Simulation summary

crystal & system & method & remark & result \\
\hline
amorphous Si3N4 with 4.3 NH2 and 4.3 NH per nm² & reaction N-H* + MoO2Cl2 → N-MoO2Cl* + HCl at a full inhibitor layer of dichlorodimethylsilane (bound by SiMe2Cl2 + H* → SiC2H6Cl* + HCl; 2.6 per nm²), 1.16 nm² cell & rev-vdW-DF2//r2SCAN+rVV10 & not checked against measurements; its edge-sharing tetrahedra may be unusually reactive; one patch of a glass that a learned potential made; the slab has a lower form & transition-state energy (relative to the separated reactants) 0.67 eV; activation barrier (from the adsorbed state) 1.22 eV; reaction energy (from the separated reactants to the adsorbed products) 0.26 eV; reaction energy (from the separated reactants to the separated products) 0.43 eV \\
amorphous Zr2Al2O7 & reaction Zr-O + H2O → Zr-OH + H-O of one molecule with one Zr-O bond, at one 2.28 Å bond picked as typical, with the attacked Zr bonded to 8 O, and the leaving O to 2 Al and 2 Zr at angles of 99°, 102° and 135° to the bond & r2SCAN on r2SCAN+rVV10 geometries & barely checked against measurements; a learned potential made the glass; other bonds change too; probably about 0.2 eV too low, to judge by coupled cluster on molecules; the search is unsure in glasses with a metal; the highest of 2 saddles; the attacked bond doesn't fully break; a higher saddle may lie on the way & transition-state energy (relative to the free gas and the empty glass) 2.35 eV; activation barrier (from the molecule's lowest state beside the bond) 0.27 eV \\
amorphous Al$_2$O$_3$ surface with an OH density of 7.2 nm⁻² & reaction O-H* + Mo(MeCp)(CO)2(NO) → O-Mo(CO)2(NO)* + MeCpH (Mo(MeCp)(CO)2(NO) = dicarbonyl(methylcyclopentadienyl)(nitrosyl)molybdenum) at a full inhibitor layer of acetic acid (bound by AcOH + OH* → C2H3O2* + H2O; 5.4 per nm²), 1.11 nm² cell & r2SCAN+rVV10 & not checked against measurements; one patch of a glass that a learned potential made; the reference layer relaxed to a lower form; the slab has a lower form & transition-state energy (relative to the separated reactants) 2.31 eV; activation barrier (from the adsorbed state) 3.01 eV; shift of the transition-state energy by the inhibitor (inhibited less uninhibited surface, each at its best site) 2.12 eV; reaction energy (from the separated reactants to the adsorbed products) 1.75 eV; reaction energy (from the separated reactants to the separated products) 2.19 eV \\
bare TiN(100) & reaction RuO4 → RuO3* + O* at a full inhibitor layer of benzotriazole (bound by benzotriazole → C6H4N3* + ½ H2; 5.0 per nm²), less one molecule per cell,, 1.78 nm² cell & r2SCAN+rVV10 & not checked against measurements; the top may be a constrained point on the way into the layer & transition-state energy (relative to the separated reactants) 0.15 eV; shift of the transition-state energy by the inhibitor (inhibited less uninhibited surface, each at its best site) 7.13 eV \\
amorphous HfO$_2$ surface with an OH density of 6.7 nm⁻² & reaction O-H* + HfI4 → O-HfI3* + HI at a full inhibitor layer of aniline (bound by aniline + OH* → C6H6N* + H2O; 4.2 per nm²), less one molecule per cell,, 1.19 nm² cell & r2SCAN+rVV10 & not checked against measurements; one patch of a glass that a learned potential made & transition-state energy (relative to the separated reactants) 0.33 eV; activation barrier (from the adsorbed state) 1.02 eV; shift of the transition-state energy by the inhibitor (inhibited less uninhibited surface, each at its best site) 2.47 eV; reaction energy (from the separated reactants to the adsorbed products) -0.35 eV; reaction energy (from the separated reactants to the separated products) -1.07 eV \\
Ru (0001), bare & reaction Ru(dmbd)(CO)3 → Ru(dmbd)(CO)3* (between the inhibitors; Ru(dmbd)(CO)3 = tricarbonyl(2,3-dimethylbutadiene)ruthenium) at a full inhibitor layer of pyridine (bound by pyridine → pyridine*; 2.5 per nm²), 1.57 nm² cell & r2SCAN+rVV10 & not checked against measurements; the inhibitors move aside, over an unknown barrier; the top may be a constrained point on the way into the layer & transition-state energy (relative to the separated reactants) 1.14 eV; activation barrier (from the adsorbed state) 1.91 eV \\
amorphous SiO$_2$ surface with an OH density of 4.1 nm⁻² & reaction O-H* + CCTBA → O-Co2(CO)6(C6H10·H)* (CCTBA = dicobalt hexacarbonyl tert-butylacetylene), 1.45 nm² cell & r2SCAN+rVV10 & this method missed its lab check on barriers; one patch of a glass that a learned potential made; the reference surface relaxed to a lower form; the slab has a lower form & transition-state energy (relative to the separated reactants) 0.35 eV \\
OH-terminated a-WO$_3$ (4.1 OH/nm²) as a model for tungsten native oxide & reaction [C2H3O2]* + Ru(EtCp)2 → EtCp* + [C2H3O2]Ru(EtCp) (Ru(EtCp)2 = bis(ethylcyclopentadienyl)ruthenium) at a full inhibitor layer of acetic acid (bound by AcOH + OH* → C2H3O2* + H2O; 3.4 per nm²), 1.46 nm² cell & rev-vdW-DF2//r2SCAN+rVV10 & not checked against measurements; from a constrained structure, not a true saddle; one patch of a glass that a learned potential made & transition-state energy (relative to the separated reactants) 2.19 eV; activation barrier (from the adsorbed state) 2.98 eV \\
bare W(110) & reaction [C5H14NSi]* + Hf(OtBu)4 → OtBu* + [C5H14NSi]Hf(OtBu)3* (Hf(OtBu)4 = tetrakis(tert-butoxo)hafnium) at a full inhibitor layer of (dimethylamino)trimethylsilane (bound by SiMe3(NMe2) → SiC5H14N* + ½ H2; 2.0 per nm²), 1.48 nm² cell & optB88-vdW//r2SCAN+rVV10 & not checked against measurements; from a constrained structure, not a true saddle & transition-state energy (relative to the separated reactants) 2.00 eV; activation barrier (from the adsorbed state) 3.08 eV \\
Mo (110), bare & reaction MoO2Cl2 → MoOCl2* + O* at a full inhibitor layer of pivalic acid (bound by tBuCOOH → C5H9O* + O* + ½ H2; 2.6 per nm²), 1.54 nm² cell & r2SCAN+rVV10 & not checked against measurements; from a constrained structure, not a true saddle; the inhibitors move aside, over an unknown barrier; the top may be a constrained point on the way into the layer & transition-state energy (relative to the separated reactants) -0.19 eV; shift of the transition-state energy by the inhibitor (inhibited less uninhibited surface, each at its best site) 4.98 eV \\
amorphous TiO$_2$ surface with an OH density of 4.1 nm⁻² & reaction O-H* + HfCl4 → O-HfCl3* + HCl at a full inhibitor layer of bis(dimethylamino)dimethylsilane (bound by SiMe2(NMe2)2 + H* → SiC4H12N* + C2H7N; 2.0 per nm²), 1.46 nm² cell & optB88-vdW//r2SCAN+rVV10 & not checked against measurements; from a constrained structure, not a true saddle; one patch of a glass that a learned potential made; the products lie above the transition state & transition-state energy (relative to the separated reactants) -0.68 eV; shift of the transition-state energy by the inhibitor (inhibited less uninhibited surface, each at its best site) 0.70 eV \\
Cu (111), bare & reaction HfCpCl3 → HfCl3* + C5H5* (HfCpCl3 = trichloro(cyclopentadienyl)hafnium) at a full inhibitor layer of aniline (bound by aniline → C6H6N* + ½ H2; 5.4 per nm²), 1.48 nm² cell & rev-vdW-DF2//r2SCAN+rVV10 & not checked against measurements; a surface atom is drawn up, over an unknown barrier; from a constrained structure, not a true saddle & transition-state energy (relative to the separated reactants) 2.82 eV; activation barrier (from the adsorbed state) 3.24 eV; shift of the transition-state energy by the inhibitor (inhibited less uninhibited surface, each at its best site) 2.51 eV \\
bare (001) face of TiSi$_2$ in the C54 structure (Strukturbericht notation) & reaction Si(nPr)(OMe)3 → Si(nPr)(OMe)2* + OMe* (Si(nPr)(OMe)3 = trimethoxy(propyl)silane), 1.57 nm² cell & r2SCAN+rVV10 & this method missed its lab check on barriers; the slab has a lower form & transition-state energy (relative to the separated reactants) -2.01 eV \\
non-crystalline Na$_2$Si$_2$O$_5$ & reaction Si-O + H2O → Si-OH + H-O of one molecule with one Si-O bond, at one 1.58 Å bond picked as typical, with the attacked Si bonded to 4 O, and the leaving O to 1 Si and 3 Na at angles of 92°, 108° and 132° to the bond & r2SCAN on r2SCAN+rVV10 geometries & barely checked against measurements; a learned potential made the glass; other bonds change too; probably about 0.2 eV too low, to judge by coupled cluster on molecules; the search is unsure in glasses with a metal; the attacked bond doesn't fully break & transition-state energy (relative to the free gas and the empty glass) 1.19 eV \\
monoclinic ZrO$_2$($\bar{1}$11), hydroxylated (4.5 bridging OH per nm²) & reaction O-H* + MoCl5 → O-MoCl4* + HCl at a full inhibitor layer of aniline (bound by aniline + OH* → C6H6N* + H2O; 2.3 per nm²), 1.33 nm² cell & HSE06-D3(BJ)//r2SCAN+rVV10 & not checked against measurements; from a constrained structure, not a true saddle & transition-state energy (relative to the separated reactants) -1.41 eV; activation barrier (from the adsorbed state) 1.27 eV; shift of the transition-state energy by the inhibitor (inhibited less uninhibited surface, each at its best site) 1.03 eV \\
H-passivated Si(100)-(2×1), each dimer atom bonded to one H & reaction Si-H* + MoOCl4 → Si-MoOCl3* + HCl (ligand exchange on a hydrogen-ended surface), 1.18 nm² cell & HSE06-D3(BJ)//r2SCAN+rVV10 & not checked against measurements; a higher saddle may lie on the way; its electronic state is in doubt; the path was followed in a higher electronic state & transition-state energy (relative to the separated reactants) 0.01 eV; reverse barrier (from the adsorbed products) 0.55 eV \\
boron-doped amorphous silica (4 B per 15 Si, Si$_{30}$B$_8$O$_{72}$ supercell) & reaction Si-O + H2O → Si-OH + H-O of one molecule with one Si-O bond, lowest found in a search over such bonds & r2SCAN on r2SCAN+rVV10 geometries & barely checked against measurements; the glass is a bond-switching model; probably about 0.2 eV too low, to judge by coupled cluster on molecules & transition-state energy (relative to the free gas and the empty glass) 0.55 eV \\